Calculated properties

1. HF-induced Ti–N bond rupture in the oxidized titanium nitride surface model Ti(OH)3-NHTi(OH)3 under aqueous conditions, plus 3 explicit H2O, etchant conc. 1 M, route beginning with attachment of the incoming group to the metal: ωB97M-V/C-PCM//B3LYP-D4 (remark: this method missed its lab check; includes the metal's uptake of water; the metal may hold too few waters; forms with a further bridge, which can be much lower, were left out) Gibbs energy change ΔG for forming the prereaction complex from the separated reactants at 25 °C -44.7 kJ/mol, relative free energy of the pre-cleavage intermediate carrying a new non-aqua ligand on the metal (25 °C, sum of isolated reactants set to zero) -79.0 kJ/mol, Gibbs free energy of the product complex relative to the separated reactants at 25 °C -135.2 kJ/mol
2. OH⁻-induced splitting of Al(OH)2(H2O)-PH2 (AlP model cluster) at its Al–P bond under aqueous conditions, 3 more waters included explicitly, 1 mol dm⁻³ etchant, proceeds by hydrolysis: DLPNO-CCSD(T)/CBS//B3LYP-D4 plus ωB97M-V/SMD solvation (remark: this method missed its lab check; includes the metal's uptake of water; the metal may hold too few waters) Gibbs energy change ΔG for forming the prereaction complex from the separated reactants at 25 °C -67.9 kJ/mol, relative Gibbs free energy of TS1 vs. separated reactants (Al–P cleavage, 25 °C) -32.1 kJ/mol, relative Gibbs energy of the intermediate with respect to the separated reactants, with the bond broken and no new group other than water on the metal, at 25 °C -56.8 kJ/mol, Gibbs free energy of the product complex relative to the separated reactants at 25 °C -142.0 kJ/mol
3. aqueous oxidation of Si(OH)2F-CH3 (low-k organosilicate cluster model) at its Si-C bond by HO2⁻, 1 M etchant, +3 explicit H2O, multi-step oxidation: ωB97M-V/SMD//B3LYP-D4 (remark: this method missed its lab check) Gibbs energy change ΔG for forming the prereaction complex from the separated reactants at 25 °C -15.8 kJ/mol, G(TS1) − G(separated reactants) for Si–O formation at 25 °C 17.3 kJ/mol, free energy ΔG of the reaction intermediate referenced to infinitely separated reactants (adduct, 25 °C) -8.0 kJ/mol, Gibbs free energy of the product complex relative to the separated reactants at 25 °C -340.9 kJ/mol
4. aqueous H2SO5 oxidation of the Si-C bond in a Si(OH)F2-CH3 cluster representing low-k SiCOH, extra explicit H2O: 3, etchant: 1 M and preassociated, oxidation: multistep: ωB97M-V/C-PCM//B3LYP-D4 (remark: this method missed its lab check) Gibbs energy change ΔG for forming the prereaction complex from the separated reactants at 25 °C 16.9 kJ/mol, first transition-state Gibbs energy referenced to infinitely separated reactants (silicon–oxygen bond formation and 2 hydrogen transfers, 25 °C) 59.9 kJ/mol, free energy ΔG of the reaction intermediate referenced to infinitely separated reactants (adduct, 25 °C) 63.8 kJ/mol, Gibbs free energy of the product complex relative to the separated reactants at 25 °C -317.1 kJ/mol
5. the aqueous cleavage of the Ta-O bond of TaO(OH)2-OTaO(OH)2 (a cluster model of Ta2O5) by F⁻, 2 further explicit waters, etchant at 1 mol/L, a path on which the metal first binds the new group: ωB97M-V/C-PCM//B3LYP-D4 (remark: this method missed its lab check; includes the metal's uptake of water; the metal may hold too few waters; forms with a further bridge, which can be much lower, were left out) Gibbs energy change ΔG for forming the prereaction complex from the separated reactants at 25 °C -88.6 kJ/mol, G(TS1) − G(separated reactants) for Ta–F formation at 25 °C -77.0 kJ/mol, relative free energy of the pre-cleavage intermediate carrying a new non-aqua ligand on the metal (25 °C, sum of isolated reactants set to zero) -136.6 kJ/mol, Gibbs free energy of the product complex relative to the separated reactants at 25 °C -80.4 kJ/mol
6. breaking of the silicon-silicon bond in SiF3-Si(OH)3 (a molecular model of silicon) by HF under aqueous conditions, associative pathway, 3 additional explicit waters, etchant concentration 1 mol/L: ωB97M-V/SMD//B3LYP-D4 (remark: this method missed its lab check) Gibbs energy change ΔG for forming the prereaction complex from the separated reactants at 25 °C 20.1 kJ/mol, Gibbs energy of the first transition state relative to the separated reactants (Si-F forms, Si-O forms and H transfer, 25 °C) 44.9 kJ/mol, relative Gibbs energy of intermediate 1 (adduct, 25 °C, separated reactants = 0) 18.2 kJ/mol, Gibbs energy ΔG of the second TS (silicon–silicon bond cleavage and hydrogen transfer) relative to the separate reactants at 25 °C 76.7 kJ/mol, ΔG(IM2) relative to isolated reactants (bond cleaved, new group on central atom, T = 25 °C) 59.8 kJ/mol, Gibbs free energy of the product complex relative to the separated reactants at 25 °C -125.5 kJ/mol
7. the aqueous cleavage of the Si-C bond of Si(OH)2F-CH3 (a cluster model of a low-k organosilicate) by OH⁻ with N(CH3)4⁺, 3 further explicit waters, etchant at 1 mol/L, its parts already together, associative path: ωB97M-V/SMD//B3LYP-D4 (remark: this method missed its lab check) Gibbs energy change ΔG for forming the prereaction complex from the separated reactants at 25 °C -23.6 kJ/mol, G(TS1) − G(separated reactants) for Si–O formation at 25 °C 31.3 kJ/mol, free energy ΔG of the reaction intermediate referenced to infinitely separated reactants (adduct, 25 °C) -0.4 kJ/mol, Gibbs free energy of TS2 (Si–C bond cleavage with H transfer) relative to the separated reactants at 25 °C 106.3 kJ/mol, Gibbs free energy of the product complex relative to the separated reactants at 25 °C -110.4 kJ/mol
8. the aqueous cleavage of the Mo-O bond of MoO2(OH)-OMoO2OH (a cluster model of MoO3) by HF, 6 further explicit waters, etchant at 1 mol/L, a path on which the metal first binds the new group: r2SCAN-D4/SMD//B3LYP-D4 (remark: this method missed its lab check; includes the metal's uptake of water; the metal may hold too few waters; forms with a further bridge, which can be much lower, were left out) Gibbs energy change ΔG for forming the prereaction complex from the separated reactants at 25 °C -4.3 kJ/mol, free energy of TS1 (Mo–F formation with H transfer) relative to the isolated reactants at 25 °C -3.5 kJ/mol, Gibbs free energy of the first intermediate (bond intact, new non-water ligand on the metal) relative to the separated reactants at 25 °C -32.2 kJ/mol, ΔG of TS2 vs. separated reactants (H transfer, 25 °C) -16.9 kJ/mol, Gibbs energy of the 2nd intermediate with respect to the infinitely separated reactants at 25 °C (bond retained, new group other than water coordinated to the metal) -10.9 kJ/mol, Gibbs free energy of TS3 (Mo-O bond cleavage) relative to the separated reactants at 25 °C 6.6 kJ/mol
9. aqueous cleavage of the Si-O bond of Si(CH3)(OH)2-OSiH3 (a cluster model of a low-k organosilicate) by acetic acid, associative pathway, 3 additional explicit waters, etchant concentration 1 mol/L: r2SCAN-D4/SMD//B3LYP-D4 (remark: this method missed its lab check) Gibbs energy change ΔG for forming the prereaction complex from the separated reactants at 25 °C 9.4 kJ/mol, free energy of TS1 (Si–O formation with H transfer) relative to the isolated reactants at 25 °C 72.3 kJ/mol, free energy ΔG of the reaction intermediate referenced to infinitely separated reactants (adduct, 25 °C) 76.7 kJ/mol, relative free energy of TS2 at 25 °C (Si-O cleavage, separated reactants taken as zero) 82.3 kJ/mol, Gibbs free energy of the product complex relative to the separated reactants at 25 °C 42.9 kJ/mol
10. aqueous cleavage of the Si-Si bond of SiH2-SiH2 in the ring SiH2(SiH2)4 (a cluster model of amorphous silicon) by water, pure water, 3 explicit water molecules added, direct reaction, no adduct formed: r2SCAN-D4/SMD//B3LYP-D4 (remark: this method missed its lab check) Gibbs energy change ΔG for forming the prereaction complex from the separated reactants at 25 °C 21.9 kJ/mol, TS1 free energy relative to the separate reactants at 25 °C (Si-O forms, Si-Si breaks, 2 H transfers) 109.1 kJ/mol, free energy at 25 °C of the bond-cleaved intermediate with a new group on the centre, relative to the isolated reactants 93.3 kJ/mol, relative Gibbs energy of TS2 (2 H transfers, 25 °C, separated reactants = 0) 84.7 kJ/mol, Gibbs free energy of the product complex relative to the separated reactants at 25 °C -47.7 kJ/mol
11. F⁻ attack on a GeH(SiH3)2-OH cluster representing SiGe with Ge–O bond rupture in aqueous medium, associative pathway, 3 additional explicit waters, etchant concentration 1 mol/L: PBE0-D3(BJ)/SMD//B3LYP-D4 (remark: this method missed its lab check) Gibbs energy change ΔG for forming the prereaction complex from the separated reactants at 25 °C 23.1 kJ/mol, free energy ΔG of the reaction intermediate referenced to infinitely separated reactants (adduct, 25 °C) 49.7 kJ/mol, Gibbs free energy of the product complex relative to the separated reactants at 25 °C 89.9 kJ/mol
12. H3O⁺-mediated acid hydrolysis of Si(OH)3-F at the silicon–fluorine bond in aqueous media, associative pathway, 2 additional explicit waters, etchant concentration 1 mol/L: LC-ωPBE-D3(BJ)/SMD//B3LYP-D4 (remark: this method missed its lab check; probably too high, as the hydronium must stay beside the bond) Gibbs energy change ΔG for forming the prereaction complex from the separated reactants at 25 °C 23.7 kJ/mol, G(TS1) − G(separated reactants) for Si–O formation at 25 °C 59.2 kJ/mol, free energy ΔG of the reaction intermediate referenced to infinitely separated reactants (adduct, 25 °C) 56.3 kJ/mol, free energy of the second transition state (Si–F bond breaking and 2 hydrogen transfers) with respect to the isolated reactants at 25 °C 87.7 kJ/mol, Gibbs free energy of the product complex relative to the separated reactants at 25 °C 59.4 kJ/mol
13. the aqueous cleavage of the Si-O bond of Si(OH)3-OB(OH)3⁻ (a cluster model of borosilicate glass) by HF with HCl, 3 further explicit waters, etchant at 1 mol/L, its parts already together, associative path: r2SCAN-D4/SMD//B3LYP-D4 (remark: this method missed its lab check) Gibbs energy change ΔG for forming the prereaction complex from the separated reactants at 25 °C -34.1 kJ/mol, G(TS1) − G(separated reactants) for Si–F formation at 25 °C 10.9 kJ/mol, relative Gibbs energy of intermediate 1 (adduct, 25 °C, separated reactants = 0) -8.6 kJ/mol, Gibbs free energy change from the separated reactants to the second intermediate, an adduct, at 25 °C -19.5 kJ/mol, free energy of the H-transfer transition state TS3 relative to the isolated reactants at 25 °C 0.1 kJ/mol, Gibbs free energy of the third intermediate (adduct) relative to the separated reactants at 25 °C -10.7 kJ/mol
14. the aqueous oxidation of the Ge-Si bond of GeH2F-SiH3 (a cluster model of SiGe) by peracetic acid, 3 further explicit waters, etchant at 1 mol/L, multistep oxidation: r2SCAN-D4/SMD//B3LYP-D4 (remark: this method missed its lab check) Gibbs energy change ΔG for forming the prereaction complex from the separated reactants at 25 °C 23.3 kJ/mol, G(TS1) − G(separated reactants) for Si–O formation at 25 °C 77.4 kJ/mol, free energy of the intermediate before bond cleavage with respect to the isolated reactants at 25 °C 58.5 kJ/mol, Gibbs energy of the second transition state relative to the separated reactants (Ge-O forms, Ge-Si breaks, O-O breaks and H transfer, 25 °C) 49.3 kJ/mol, Gibbs free energy of the product complex relative to the separated reactants at 25 °C -416.2 kJ/mol
15. aqueous cleavage of the Ti-N bond of Ti(OH)3-NHTi(OH)3 (a cluster model of the oxidised surface of a nitride of Ti) by acetic acid, plus 3 explicit H2O, etchant conc. 1 M, route beginning with attachment of the incoming group to the metal: r2SCAN-D4/SMD//B3LYP-D4 (remark: this method missed its lab check; includes the metal's uptake of water; the metal may hold too few waters; forms with a further bridge, which can be much lower, were left out) Gibbs energy change ΔG for forming the prereaction complex from the separated reactants at 25 °C -44.4 kJ/mol, G(TS1) − G(separated reactants) for Ti–O formation at 25 °C -24.6 kJ/mol, relative free energy of the pre-cleavage intermediate carrying a new non-aqua ligand on the metal (25 °C, sum of isolated reactants set to zero) -44.0 kJ/mol, Gibbs free energy of the product complex relative to the separated reactants at 25 °C -103.6 kJ/mol
16. Si-O bond-breaking step in the wet etch of Si(OSiH3)(CH3)2-OSiH3 (low-k organosilicate glass cluster model) by aqueous HF with H3PO4, 3 extra explicit H2O, [preassociated etchant] = 1 M, associative mechanism: r2SCAN-D4/SMD//B3LYP-D4 (remark: this method missed its lab check) Gibbs energy change ΔG for forming the prereaction complex from the separated reactants at 25 °C 27.3 kJ/mol, free energy of TS1 (Si–F formation with H transfer) relative to the isolated reactants at 25 °C 82.4 kJ/mol, free energy ΔG of the reaction intermediate referenced to infinitely separated reactants (adduct, 25 °C) 77.2 kJ/mol, Gibbs free energy of the product complex relative to the separated reactants at 25 °C 10.0 kJ/mol